Computed values

We ran r2SCAN meta-GGA on Cr3CP (space group Cmcm) and found that its net magnetic moment μ is 0.00 Bohr magnetons per atom.

We ran r2SCAN meta-GGA on the (10-10) face of Sr3GaN3 (space group P63/m, #176) (Sr-terminated, with N and Sr beneath) and found that its ESS − EV (filled surface states) is 0.32 eV and its direction-averaged surface stress (tensile positive) is 1.2 N/m.

We ran r2SCAN meta-GGA on the (100) surface of calcium-ferrite-type CaGa2O4 (space group Pnma) (ending in Ca over O, from the bulk band edges) and found that its ionization energy is 5.35 eV.

We ran r2SCAN meta-GGA on the (210) face of HfCoP (space group Pnma, #62) (P-terminated, with Hf beneath) and found that its direction-averaged surface stress (tensile positive) is 2.2 N/m.